Simulation summary

1. In2Al4N3As3 in P3m1: DFT (r2SCAN) a-axis lattice constant 3.667 Å, lattice parameter c 18.31 Å, crystal density 4.705 g/cm^3, mean NN distance 2.137 Å